First-principles data

Task: estimate the r²SCAN result for MoCrPt14 (P4/mmm).
Answer: formation energy per atom -0.2 eV/atom

Task: estimate the r2SCAN shifted to the HSE06 gap result for IrRh2K3O6 (C2/m, #12).
Answer: n(589 nm, E ⊥ ab) 2.12, refractive index along the a axis at 589 nm 2.59 and refractive index along the b axis at 589 nm 2.59

Q: What does r²SCAN give for Ni5SrP3 (Cmcm, #63)?
A: The real relative permittivity (n² − k²) at 633 nm is -0.98 and the ε_2 at 633 nm is 18.

Task: estimate the r2SCAN+U result for BiCr3(BO3)4 (R32).
Answer: number of electrons in occupied 6s states per Bi atom 1.9, DOS-weighted average of E − E_VBM over occupied Bi 6s states -8.88 eV, number of electrons in occupied 6p states per Bi atom 1.2, DOS-weighted average of E − E_VBM over occupied Bi 6p states -4.85 eV, number of electrons in occupied 3d states per Cr atom 4.0 and DOS-weighted average of E − E_VBM over occupied Cr 3d states -2.43 eV

Q: What does r²SCAN give for AuScSi (P21/m, #11)?
A: The density of states at the Fermi level with spin-orbit coupling is 0.14 per eV per atom.

Q: What does r²SCAN give for K3Tl(IO3)6 (P-1)?
A: The number of electrons in occupied 3p states per K atom is 6.0, the DOS-weighted average of E − E_VBM over occupied K 3p states is -10.93 eV, the number of electrons in occupied 6s states per Tl atom is 0.8, the DOS-weighted average of E − E_VBM over occupied Tl 6s states is -5.48 eV, the number of electrons in occupied 6p states per Tl atom is 0.8 and the DOS-weighted average of E − E_VBM over occupied Tl 6p states is -3.69 eV.

Q: What does r²SCAN give for AlGaTh (P-6m2, #187)?
A: The plasma frequency ω_p is 2.05 eV, the rms electron group velocity at E_F is 4.37 ×10⁵ m/s, the ρλ is 54.8 ×10⁻¹⁶ Ω m², the ω_p,min is 1.95 eV, the maximum plasma energy ħω_p is 2.10 eV and the resistivity × MFP along the best axis is 51.6 ×10⁻¹⁶ Ω m².

Task: estimate the r²SCAN result for In3Ag3Sr (Pmmn, #59).
Answer: Sr 4d projected DOS at the Fermi level (states/eV per Sr atom) 0.38, Ag 4d projected DOS at the Fermi level (states/eV per Ag atom) 0.045, In 5s projected DOS at the Fermi level (states/eV per In atom) 0.070 and In 5p projected DOS at the Fermi level (states/eV per In atom) 0.41

Task: estimate the r²SCAN result for Na2NbO2(AsO4) (C2/c).
Answer: calculated band gap E_g 3.8 eV

Q: What does r²SCAN give for Ru2CaSb3 (Cmcm, #63)?
A: The Bader volume averaged over Ca sites is 13.9 Å^3, the Bader volume averaged over Ru sites is 18.9 Å^3 and the Bader volume averaged over Sb sites is 26.0 Å^3.

Task: estimate the r²SCAN result for Zn2Pt9W (P4/mmm, #123).
Answer: R(450 nm) 64 %, R(550 nm) 66 %, R(633 nm) 68 % and R(650 nm) 67 %

Q: What does r2SCAN+rVV10 give for Bi3In8 (C2/m, #12)?
A: The modulus of rigidity is 6.0 GPa, the tensile modulus is 17.3 GPa, the Poisson's ratio ν is 0.43, the calculated density is 8.38 g/cm³, the hydrostatic bulk modulus is 41.8 GPa and the A^U is 2.9.

Q: What does r²SCAN give for Ca3Pd9GeB2 (P-3m1)?
A: The number of electrons in occupied 4d states per Pd atom is 9.4, the occupied Pd 4d band center relative to the Fermi level is -3.26 eV, the number of electrons in occupied 4s states per Ge atom is 1.4, the occupied Ge 4s band center relative to the Fermi level is -9.31 eV, the number of electrons in occupied 4p states per Ge atom is 3.2 and the occupied Ge 4p band center relative to the Fermi level is -3.22 eV.

Task: estimate the r²SCAN result for PuPa4O10 (R-3m, #166).
Answer: formation energy per atom -3.9 eV/atom

Q: What does r²SCAN give for Co4Zr5 (C2/m, #12) (remark: metallic, and in good metals electrons carry most of the heat)?
A: The K/G is 5.66, the longitudinal sound velocity v_L is 4.61 km/s, the transverse elastic wave velocity v_t is 1.74 km/s, the v_m is 1.98 km/s, the Debye temperature θ_D is 229 K and the κ_min is 0.68 W/(m K).

Task: estimate the r2SCAN+rVV10 shifted to the HSE06 gap result for NdLa2Rb3Te6 (C2/m, #12) (remark: 4f levels left out).
Answer: calculated absorption onset relative to the band gap 0.58 eV, direct absorption edge (α = 10 μm⁻¹) 2.83 eV, optical absorption coefficient for vertical transitions at a wavelength of 589 nm 0.00 per μm and theoretical maximum power conversion efficiency of a 0.5 μm thick solar cell from direct absorption 6.5 %